Computed values

Formula, Symmetry, System, Functional, Remark, Result
amorphous InGaZnO4, -, "O atom (bonded to 2 In and 1 Ga at 1.85 to 2.24 Å), defect-free, quenched sample 2", r2SCAN with semicore states, such values missed their lab check; a learned potential made the glass, NQCC C_Q for ¹⁷O 5.29 MHz
amorphous SiO2 with 4.1 OH/nm², -, "reaction O-H* + SiPh(OMe)3 → O-Si(OMe)3* + C6H6 (first ligand exchange), in-plane supercell area 1.45 nm²", RPBE//r2SCAN+rVV10, not checked against measurements; one patch of a glass that a learned potential made, "adsorption energy prior to reaction, negative for binding 0.25 eV; overall reaction energy, from separated reactants to separated products -1.32 eV; overall reaction energy at the best site found, separated reactants to separated products -1.26 eV; energy of reaction from isolated reactants to adsorbed products, before any product desorbs -0.65 eV; energy needed to release the adsorbed product into the gas phase -0.67 eV"
clean copper (111) surface, -, "reaction [C2H5O]* + MoCl5 → Cl* + [C2H5O]MoCl4* at a full inhibitor layer of ethanol (bound by EtOH → C2H5O* + ½ H2; 4.7 per nm²), 1.48 nm² supercell, gas pressure 10 Pa", transition-state theory on r2SCAN+rVV10, not checked against measurements; no saddle was found; the products lie above the transition state; with estimated vibrations, "log10 of the site-normalized forward reaction rate in s⁻¹ at 400 °C, treating the reaction as irreversible 4.1"
1L MoS2 covered by amorphous Al2O3, -, O atom (bonded to 2 Al at 1.68 to 1.72 Å with an angle of 119°; 3.1 Å from the defect's centre; 2.1 Å into the amorphous Al2O3 from the interface) at an O dangling bond (backed by two Al) with added H (charge 0; 1.7 Å into the amorphous Al2O3 from the interface) in a stack, PBEsol ΔSCF on HSE06+D3(BJ) geometries, atoms' shifts narrowly missed their lab check; one small model of the interface; includes a wider rearrangement of the stack, "O 1s binding energy shift with respect to the same atom without the defect -1.97 eV; O 1s binding-energy shift excluding final-state screening, vs. the same atom with no defect -2.00 eV; contribution of final-state screening to the oxygen 1s XPS shift compared with the same atom without the defect 0.03 eV"
cleavage of the Si–O bond by NH3 in water for the SiF3-OSi(OH)3 cluster model of SiO2, -, "explicit solvation by 3 further H2O, 1 mol dm⁻³ etchant, by an associative mechanism", PBE0-D3(BJ)/SMD//B3LYP-D4, this method missed its lab check, Gibbs free energy change from the separated reactants to the fourth intermediate (an adduct) at 25 °C 10.5 kJ/mol; relative free energy ΔG of the Si–O bond-breaking transition state TS5 at 25 °C (separated reactants taken as zero) 21.6 kJ/mol; Gibbs free energy of the product complex relative to the separated reactants at 25 °C -1.0 kJ/mol
H* transfer to an acac ligand of Mo(acac)2* giving Mo(acac)* + Hacac* on Mo(110), -, "Hacac: acetylacetone (enol), acac: acetylacetonate", optB88-vdW//rev-vdW-DF2, "the same calculation in rev-vdW-DF2 missed its lab check; a lower path, on which other bonds change too, may exist; only an estimate, as no saddle converged", reaction barrier referenced to the separately adsorbed reactants 2.96 eV
gas-phase dissociative ionization e⁻ + LaCl2(SMe) → LaCl(SMe) + Cl⁺ + 2 e⁻, -, -, PBE0-D3(BJ)//ωB97X-D3(BJ), not checked against measurements, thermochemical reaction threshold ΔE(0 K) 18.24 eV
distorted form of the adsorbate-free c-TaN(100) surface, -, "C atom (in C3H10NSi; bonded to 3 H and Si; one of 2 alike) of reacted SiMe3(NHSiMe3) (split into C3H10NSi (on Ta) and C3H9Si (on Ta)), surface concentration Γ = 0.65 nm⁻²", PBEsol ΔSCF on r2SCAN+rVV10 geometries, "its lab check passed, but had no case like this; the thin slab distorts; the surface is metastable, as it has a lower form; the slab is probably too thin, so it may be 0.4 eV off; other products may be lower; the hole is probably overscreened in this small cell; a charge-transfer final state, so the main line may lie higher", C 1s XPS peak position on a Fermi-referenced binding-energy scale calibrated with one measured line 285.12 eV
SiH3N(CH3)2* → SiH2N(CH3)2* + H* on Ni/Si-terminated NiSi(111), -, -, rev-vdW-DF2, this method missed its lab check; the saddle has no imaginary mode on a rigid slab; it probably has a faster way to split; the saddle is mainly another motion than the bond's breaking, activation barrier relative to the adsorbed reactant 0.08 eV; ETS relative to the gas-phase reactant -1.13 eV
amorphous TiO2 with 4.1 OH/nm², -, "reaction O-H* + Ru(tmm)(CO)3 → O-Ru(CO)3(tmm·H)* (Ru(tmm)(CO)3 = tricarbonyl(trimethylenemethane)ruthenium) at a full inhibitor layer of butanethiol (bound by BuSH + OH* → C4H9S* + H2O; 2.7 per nm²), in-plane cell area 1.46 nm²", optB88-vdW//r2SCAN+rVV10, "not checked against measurements; a higher saddle may lie on the way; a surface atom is drawn up, over an unknown barrier; an unconfirmed saddle; one patch of a glass that a learned potential made", "transition-state energy referenced to the reactants at infinite separation 0.78 eV; activation barrier from the adsorbed state 1.73 eV; TS energy on the inhibited surface relative to that on the uninhibited surface, each at its best site 0.68 eV"
C, Fd-3m, "Al on C's site, net spin 1 μB at charge 0 and 0 μB at charge -1", HSE06, "other motions may carry the capture; the carrier changes its orbital on the way; such barriers missed their lab check, and real ones can be far lower", hole capture barrier from Marcus theory (initial charge state -1) 0.52 eV
"ZnO:Ge (P6_3mc, N_Ge = 5.9×10²⁰ cm⁻³, substitutional on 1.39% of the Zn sublattice)", -, "neutral dopants on a regular lattice, r2SCAN cell of the dopant-free crystal, SOC off", TASK on r2SCAN geometries, not checked against measurements, doping-induced shift of the lowest sublevel of the split valence band edge -0.299 eV; VBM spectral weight (lowest split component) 15 %; doping-induced shift of the second-lowest VBM-derived level 0.036 eV; spectral weight (SW) of the second lowest of the levels split from the top of the valence band 79 %
the reaction NiCp(NO)* → Ni(NO)* + (Cp)* on Ni-terminated δ-Ni2Si(100) (axes b < a < c), -, -, rev-vdW-DF2, this method missed its lab check, activation barrier relative to the adsorbed reactant 1.08 eV; ETS relative to the gas-phase reactant -1.85 eV
LuOs2, P63/mmc, -, PBEsol + Boltzmann transport, the same calculation in r2SCAN missed its lab check; the mean free path is too short for Boltzmann transport to be reliable, "a-axis electron mean free path at 295 K, ρλ/ρph 1.64 nm; EMFP at 295 K, ∥ c (ρλ product / phonon-limited resistivity) 1.62 nm; current-weighted electron mean free path along the a axis at 295 K 1.96 nm; current-weighted electron mean free path along the c axis at 295 K 1.82 nm"
EtCp adsorbed on Al-terminated RuAl(100), -, -, rev-vdW-DF2, -, q_Bader(ads) -0.82 e; ΔΦ (after minus before adsorption) at one adsorbate per 1.07 nm² 0.03 eV; maximum harmonic vibrational wavenumber of the adsorbate 3106 cm-1
hydroxyl-covered (0001) face of alpha-Al2O3 with 15.3 bridged OH groups/nm², -, "gain peak (mostly the O-H stretch of weakly hydrogen-bonded OH bonded to two Al; the lower in wavenumber of 2 such) in the infrared difference spectrum (after less before, reacting groups only, field normal to the surface, 20 cm-1 line width) of the step O-H* + MoOCl4 → O-MoOCl3* + HCl, 1.4 nm² per periodic cell", r2SCAN+rVV10, not checked against measurements; the product may have lower forms, "IR intensity increase ΔI per cell, as one line of the same peak height 78 km/mol"
wurtzite AlN, P63mc, "vacancy of Al next to interstitial H, charge -1, spin 1/2, about Cs symmetry, nucleus: Al with 4 N at 1.87 to 1.90 Å, 1.87 Å from the atom with the most spin", r2SCAN on HSE06 geometries, the isotropic part lacks core polarization, isotropic ²⁷Al HFCC -26.7 MHz; ²⁷Al dipolar hyperfine coupling b (A∥ = a_iso + 2b) 0.92 MHz
amorphous HfO2 with 6.7 OH/nm², -, "reaction O-H* + Ru(EtCp)2 → O-Ru(EtCp)* + EtCpH (Ru(EtCp)2 = bis(ethylcyclopentadienyl)ruthenium) at a full inhibitor layer of aniline (bound by aniline + OH* → C6H6N* + H2O; 4.2 per nm²), in-plane cell area 1.19 nm²", HSE06-D3(BJ)//r2SCAN+rVV10, "not checked against measurements; from a constrained structure, not a true saddle; one patch of a glass that a learned potential made", "transition-state energy referenced to the reactants at infinite separation 4.94 eV; activation barrier from the adsorbed state 5.77 eV; TS energy on the inhibited surface relative to that on the uninhibited surface, each at its best site 4.21 eV"
a-ZrSiO4, -, "reaction Si-O + H2O → Si-OH + H-O of one molecule with one Si-O bond, at the bond site of the lowest-energy saddle point identified", PBE0-D3(BJ) on r2SCAN+rVV10 geometries, "barely checked against measurements; a learned potential made the glass; probably about 0.2 eV too low, to judge by coupled cluster on molecules; the search is unsure in glasses with a metal; includes the molecule's move from another atom, where it may react more easily", activation energy relative to the molecule's lowest-energy state next to the bond 0.68 eV
H2 molecule at an interstitial site in amorphous InGaZnO with an In:Ga:Zn ratio of 5:1:6, -, -, HSE06 (relaxed in HSE06), a learned potential made the glass; not checked against measurements, "σ of the lowest single-step Ea over void-adjacent sites (H2 → M–H + O–H, q = 0) 0.24 eV; SD of the minimum one-step H2 hopping barrier across sites bordering voids (charge state 0) 0.33 eV"
non-crystalline In–Ga–Zn oxide with [In]:[Ga]:[Zn] = 1:1:2, -, "O atom (bonded to 3 In and 1 Zn at 2.06 to 2.19 Å), melt-quench model no. 3, without defects", r2SCAN with semicore states, such values missed their lab check; a learned potential made the glass, NQCC C_Q for ¹⁷O 1.32 MHz
cleavage of the TaCl(NH2)–Cl bond in gas-phase TaCl2(NH2), -, -, B2GP-PLYP-D3(BJ)//ωB97X-D3(BJ), not checked against measurements; a ground state's spin is unsure, 0 K bond dissociation energy 4.96 eV
"hydroxylated β-Ga2O3(010), with 5.8 terminal OH and 5.8 bridging OH per nm²", -, "reaction O-H* + ZrCl4 → O-ZrCl3* + HCl (first ligand exchange), 1.37 nm² cell", RPBE//r2SCAN+rVV10, not checked against measurements, "adsorption energy prior to reaction, negative for binding -0.78 eV; overall reaction energy at the best site found, separated reactants to separated products -0.41 eV"
gas-phase reaction Sn(tBu)(NMe2)3 → Sn(tBu)(NMe2)2 + NMe2, -, -, PBE0-D3(BJ), -, "R(Sn-N_LG) in the reactant, LG = leaving group 2.035 angstrom; total Wiberg-Mayer bond order to the dissociating ligand 0.77; relaxed bond stiffness (inverse compliance) of the bond being cleaved 243 N/m; Bader charge of the leaving ligand in the reactant -0.56 e; vertical electronic dissociation energy (unrelaxed fragments) 253 kJ/mol"
the reaction Ru(hfac)2(CO)* → Ru(hfac)(CO)* + hfac* on Ru(0001), -, hfac: hexafluoroacetylacetonate, rev-vdW-DF2, this method puts whole depositions too far uphill, "energy change of the surface reaction, each species adsorbed on its own 0.01 eV"
HF on the Al/Ni-terminated (110) surface of NiAl, -, -, detailed balance with unit sticking on rev-vdW-DF2, this method missed its lab check on binding energies, log10 of the desorption rate constant in s⁻¹ at 200 °C 11.7; log10 of the desorption rate constant in s⁻¹ at 300 °C 12.0; log10 of the desorption rate constant in s⁻¹ at 400 °C 12.2
reactant complex of the gas-phase ligand exchange Cu(acac)2 + SiH3N(CH3)2 → Cu(N(CH3)2)(acac) + SiH3OC(CH3)(CHC(CH3)(O)), -, doublet; acac: acetylacetonate, PBE0-D3(BJ)//ωB97X-D3(BJ), not checked against measurements, "enthalpy minus the summed enthalpies of the isolated reactants, all at 298 K -41.5 kJ/mol"
"native oxide of tungsten, modeled as amorphous WO3 with 4.1 OH per nm²", -, "reaction [C5H13O2Si]* + Ru(tmm)(CO)3 → [C5H13O2Si]Ru(tmm)(CO)2* + CO (Ru(tmm)(CO)3 = tricarbonyl(trimethylenemethane)ruthenium) at a full inhibitor layer of trimethoxy(propyl)silane (bound by Si(nPr)(OMe)3 + H* → SiC5H13O2* + CH4O; 2.0 per nm²), less one molecule per cell,, 1.46 nm² supercell, gas pressure 10 Pa", transition-state theory on rev-vdW-DF2//r2SCAN+rVV10, not checked against measurements; an unconfirmed saddle; one patch of a glass that a learned potential made; with estimated vibrations, "log10 of the net turnover frequency in s⁻¹ at 150 °C, neglecting competing reactions -16.3; log10 of the net turnover frequency in s⁻¹ at 250 °C, neglecting competing reactions -13.4; log10 of the net turnover frequency in s⁻¹ at 350 °C, neglecting competing reactions -11.4"
W solute atom at the [001] symmetric tilt Σ5 (310) grain boundary in face-centred cubic Ir, -, one solute per 0.94 nm² of boundary area, RPBE, only its sign in r2SCAN was checked against measurements, "ΔW_sep per solute atom (Rice-Wang), solute at the most stable site of either fracture surface, negative for embrittlement 0.01 eV"
gas-phase dissociative electron attachment e⁻ + GeCpMe3 → GeMe3 + Cp⁻, -, -, PBE0-D3(BJ)//ωB97X-D3(BJ), not checked against measurements, thermochemical reaction threshold ΔE(0 K) 0.97 eV
perovskite SrTiO3:Ba (1 Ba_Sr per 4 f.u.), -, "(001) epitaxial film at a biaxial misfit strain of -1%, P4mm phase", r2SCAN+rVV10, not checked against measurements; for one orientation of the dopants, Δr_max(O) from the ideal site 0.04 angstrom
body-centered cubic Mo(111) covered by a thin melt-quenched Al2O3 overlayer, -, "film areal density 48×10¹⁴ cm⁻², averaged over 2 structural models, A = 155 Å²", r2SCAN + Boltzmann transport, this method missed its lab check; a learned potential made the layer, diffuse scattering fraction 1 - p (0 for specular scattering) 0.924; one surface's contribution to (ρ − ρ0)d in a thick film 10.67 μΩ cm nm